PBE predicts that HoMn6Sn4Ge2 in P6/mmm, #191 has a formation energy from the elements of -0.21 eV/atom.
PBEsol predicts that Pb5CdTe6 in C2/m (+2% uniaxial strain along [100]) has an a-axis lattice constant of 7.953 angstrom, a b of 13.45 angstrom, a cell length c of 7.748 angstrom, a mass per unit volume of 8.138 g cm⁻³, an avg. NN distance rNN of 3.121 angstrom and a smallest first-neighbour distance of cadmium of 3.052 angstrom.
PBE predicts that NaLiB2O4 in I-4, #82 (uniaxial strain ε = -3.6% along [110]) (remark: doubtful) has a mh* (harmonic average over directions) of 4.088 m0.
WC gives hexagonal close-packed Mo (under an applied pressure of 6 GPa) a mean density of states in a window of roughly ±0.2 eV centred on EF of 1.249 states/eV per atom and an average electron speed at the Fermi level of 5.319 10⁵ m/s.
SCAN predicts that MgBe2P2 in P-3m1, #164 has a calculated E_gap of 1.03 eV.
r2SCAN predicts that GaAl5Sb6 in Cm, #8 has a calculated E_gap of 1.18 eV.
CHGNet 0.3.0+D3(BJ) (machine-learned potential) gives MgAgP in Pnma, #62 (biaxially strained by +3% in the (001) plane) (remark: without LO-TO splitting) a highest-frequency Γ mode without LO–TO splitting of 275 cm-1.
PET-OMat-S (machine-learned potential) predicts that Mn3Co3AsP2 in P-62m has a formation energy from the elements of -0.49 eV/atom.
PBEsol predicts that a two-dimensional structure of GeSb2Te4 has an a-axis lattice constant of 4.181 angstrom, an avg. NN distance rNN of 2.944 angstrom and a thickness between the outermost atoms of 10.91 angstrom.
RPBE gives δ-NbN (remark: without LO-TO splitting) a highest-frequency Γ mode without LO–TO splitting of 355 cm-1.
PBEsol predicts that BaCaZrTiO6 in F-43m has a calculated E_gap of 2.38 eV.
PBEsol gives SrCaGaTaO6 in I-4, #82 (biaxially strained by +3.6% in the (001) plane) (remark: doubtful) a mh* (harmonic average over directions) of 1.977 m0.
PBE+D3(BJ)+SOC gives MoReS2Se2 in P-6m2 a formation energy from the elements of -0.55 eV/atom.
r2SCAN gives MgHg2SeTe2 in P3m1, #156 a bulk modulus K of 42 GPa.
PBE gives Al5PAs4 in I-4, #82 (biaxially strained by -4.5% in the (001) plane) a calculated E_gap of 1.26 eV.
PBEsol gives LuRh2InBi in I4mm, #107 a formation energy from the elements of -0.27 eV/atom.